Calculated properties

crystal; symmetry; case; functional; remark; result
SiGe (F-43m) with a substitutional thallium concentration of 1.5×10²¹ cm⁻³ (6.25% of the silicon sublattice); -; long-range-ordered alloy, regularly spaced neutral dopants, constrained to the pristine r2SCAN cell, no SO coupling; LAK on r²SCAN geometries; not checked against measurements; "Fermi-surface spectral weight of the unfolded band 58 %; Tl character of the band at the Fermi surface 12 %; pre-doping band weight on the replaced atom at E_F 2.6 %"
aqueous reaction HF + H10N6Si4 (SMILES N1[SiH]2N[SiH]3N[SiH]1N[SiH](N2)N3) → H11FN6Si4 (SMILES N[SiH]1N[SiH]2N[SiH](F)N[SiH](N1)N2); -; undissociated molecules at 1 mol/L in pure water, no explicit solvent; LC-ωPBE-D3(BJ)/SMD//B3LYP-D4; "checked against only a few measurements; the continuum hydrates HF too weakly"; Gibbs free energy change for the reaction at 25 °C -132.2 kJ mol⁻¹
(CH3)3CNH2 adsorbed on the N termination of epsilon-TaN(10-11); -; -; rev-vdW-DF2; this method missed its lab check; "adsorbate binding energy (negative = attractive) -1.96 eV; ΔE_f (vs. CH4(g), NH3(g), H2(g)) 0.64 eV"
gaseous SiBr2I; -; name: dibromoiodosilyl radical; binary-encounter-Bethe (BEB) theory on Hartree-Fock orbitals with an ωB97M-V threshold; not checked against measurements; "total electron-impact ionization cross section at the peak 15.7 Å²; electron energy at the peak of the ionisation cross section 58 eV"
ZnInGaO4; R3m; As on Ga's site, ordered model, charge +2, no free-carrier scattering, averaged over directions; PBEsol (partly with r²SCAN force constants) + T-matrix and Boltzmann transport; "the same calculation in r2SCAN missed its lab check on dopants that give free carriers; the defect's scattering is probably a little low; the real, disordered material conducts heat much less well"; "lattice thermal conductivity at room temperature for a defect concentration of 1 × 10¹⁷ cm⁻³ 23.2 W m-1 K-1; lattice thermal conductivity (LTC) with 1 × 10^18 defects/cm^3 at room temperature 23.2 W m-1 K-1; lattice thermal conductivity at room temperature for a defect concentration of 1 × 10¹⁹ cm⁻³ 22.9 W m-1 K-1; lattice heat conductivity for 1 × 10²⁰ defects per cubic centimetre at room temperature 21.0 W m-1 K-1; lattice thermal conductivity (LTC) with 1 × 10^21 defects/cm^3 at room temperature 14.4 W m-1 K-1"
bcc molybdenum with its (100) face coated by a thin layer of melt-quenched TaN; -; layer of 44 atoms per nm², mean of 2 samples, 159 Å² surface cell; LAK + Boltzmann transport; "the same calculation in r2SCAN missed its lab check; a learned potential made the layer; the bare face reconstructs in this cell"; "non-specularity 1 − p of electron scattering (0 if specular) 0.706; thickness-normalised excess resistivity Δρ·d for one surface of a thick film 9.49 μΩ cm nm"
layer of atomic F on the Pt(111) surface; -; 10.6 F atoms/nm²; RPBE on rescaled rev-vdW-DF2 geometries; the same calculation in rev-vdW-DF2 missed its lab check on pure metals; mean adsorption energy per F atom (F taken from gaseous HF minus ½ H2, negative if exothermic) 1.11 eV
an adlayer of atomic P on Si-terminated hexagonal MoSi2(10-11); -; 1.07 nm² cell; r²SCAN+rVV10//rev-vdW-DF2; "not checked against measurements; the surface itself rearranges"; "ΔE_f per adsorbate at 7.5 nm^-2 vs. PH3(g) and H2(g), mean -0.83 eV; ΔE_f per adsorbate at 9.4 nm^-2 vs. PH3(g) and H2(g), mean -0.72 eV; ΔE_f per adsorbate at 11.2 nm^-2 vs. PH3(g) and H2(g), mean -0.62 eV; ΔE_f per adsorbate at 13.1 nm^-2 vs. PH3(g) and H2(g), mean -0.49 eV; ΔE_f per adsorbate at 15.0 nm^-2 vs. PH3(g) and H2(g), mean -0.37 eV"